Computed values

| compound | symmetry | case | method | remark | result |
|---|---|---|---|---|---|
| ZnInGaO4 | R3m | N on O's site, ordered model, (3 Ga + 1 Zn)-coordinated O site, neutral, 1 unpaired electron, 1e20 defects/cm³ | PBEsol (partly with r²SCAN force constants) + T-matrix and Boltzmann transport | the same calculation in r2SCAN missed its lab check; leaves out scattering by the defect's spin or reorientation; the real, disordered material conducts heat much less well | mean phonon-defect scattering rate (1.5 THz) 0.40 ns⁻¹; mean phonon-defect scattering rate (3 THz) 15 ns⁻¹ |
| alpha-Ga2O3 | R-3c | nickel-on-gallium substitution (Ni_Ga), 1 × 10^20 defects per cm^3, each with charge -1 and 2 unpaired electrons, no phonon scattering by free carriers | HSE06 (partly with r²SCAN force constants) + T-matrix and Boltzmann transport | the same calculation in r2SCAN missed its lab check on dopants that give free carriers; the defect's scattering is probably a little low; leaves out scattering by the defect's spin or reorientation | mean phonon-defect scattering rate (1.5 THz) 0.078 ns⁻¹; mean phonon-defect scattering rate (2 THz) 0.30 ns⁻¹; mean phonon-defect scattering rate (3 THz) 2.5 ns⁻¹; mean phonon-defect scattering rate (4 THz) 16 ns⁻¹; mean phonon-defect scattering rate (6 THz) 21 ns⁻¹; mean phonon-defect scattering rate (8 THz) 18 ns⁻¹ |